{"compound": "ZrB", "space_group": "Pnma", "method": "DFT (PBEsol)", "bulk elastic modulus [GPa]": 179}
{"compound": "TaZrYO6", "space_group": "P-31c, No. 163", "method": "DFT (r2SCAN)", "bulk elastic modulus [GPa]": 160}
{"compound": "Pt7Fe2", "space_group": "P-62m, No. 189", "method": "PET-OMat-S (machine-learned potential)", "bulk elastic modulus [GPa]": 213}
{"compound": "Nb3C", "space_group": "Cmcm", "method": "PET-OMat-S (machine-learned potential)", "bulk elastic modulus [GPa]": 218}
{"compound": "GaCu2Hf2SiAs2", "space_group": "P-4m2, No. 115", "method": "DFT (PBEsol)", "bulk elastic modulus [GPa]": 137}
{"compound": "OsBaGeO6", "space_group": "P-31c, No. 163", "method": "MACE-MPA-0 (machine-learned potential)", "bulk elastic modulus [GPa]": 86}
{"compound": "PdYP", "space_group": "P-6m2, No. 187", "method": "DFT (r2SCAN)", "bulk elastic modulus [GPa]": 124}
{"compound": "Ru3Rh2Co7", "space_group": "P3m1", "method": "PET-OMat-S (machine-learned potential)", "bulk elastic modulus [GPa]": 189}
{"compound": "Au2Mn", "space_group": "I4/mmm, No. 139", "method": "HISS", "bulk elastic modulus [GPa]": 114}
{"compound": "PtMn8", "space_group": "I4/mmm", "method": "PET-OMat-S (machine-learned potential)", "bulk elastic modulus [GPa]": 94}
{"compound": "Hg5ZnSe5Te", "space_group": "Pmm2", "method": "SevenNet-l3i5 (machine-learned potential)", "bulk elastic modulus [GPa]": 43}
{"compound": "Ni5Fe7", "space_group": "Pmm2, No. 25", "method": "EAM (force field)", "bulk elastic modulus [GPa]": 139}
{"compound": "CrHf3N4", "space_group": "R-3m, No. 166", "method": "SevenNet-0 (machine-learned potential)", "bulk elastic modulus [GPa]": 236}
{"compound": "SnGa2Cu2", "space_group": "P-3m1, No. 164", "method": "PET-OMat-S (machine-learned potential)", "bulk elastic modulus [GPa]": 67}
{"compound": "MnPt4Cu3", "space_group": "Pmmm", "method": "DFT (PBEsol)", "bulk elastic modulus [GPa]": 220}
{"compound": "Zn2Si2P3Sb", "space_group": "C2, No. 5", "system": "on the lattice of Zn2Si2As3Sb", "method": "DFT (PBEsol)", "bulk elastic modulus [GPa]": 49}
{"compound": "Cd3AuSr4", "space_group": "Pmm2, No. 25", "method": "DFT (PBEsol)", "remark": "doubtful: it relaxed to a cell whose proportions differ from the given one's by over 8%", "bulk elastic modulus [GPa]": 28}
{"compound": "ZrFe4Hf", "space_group": "F-43m, No. 216", "method": "PET-OMat-S (machine-learned potential)", "bulk elastic modulus [GPa]": 117}
{"compound": "Cd2Sn2SeTe3", "space_group": "I4/mmm, No. 139", "method": "PET-OMAD-S (machine-learned potential)", "bulk elastic modulus [GPa]": 48}
{"compound": "Zn3BeSe2Te2", "space_group": "Pmm2, No. 25", "method": "DFT (PBEsol)", "bulk elastic modulus [GPa]": 60}
{"compound": "Ni6HfAs", "space_group": "P4/mmm, No. 123", "method": "MACE-MPA-0 (machine-learned potential)", "bulk elastic modulus [GPa]": 177}
{"compound": "NbSc4P5", "space_group": "Immm, No. 71", "method": "SevenNet-l3i5 (machine-learned potential)", "bulk elastic modulus [GPa]": 114}
{"compound": "Ga2Co4MnV", "space_group": "R-3m, No. 166", "system": "R-3m order with 50% unlike pairs", "method": "PET-OMat-S (machine-learned potential)", "bulk elastic modulus [GPa]": 172}
{"compound": "Ga2Al4IrCe", "space_group": "P4/mmm, No. 123", "method": "DFT (PBEsol)", "bulk elastic modulus [GPa]": 105}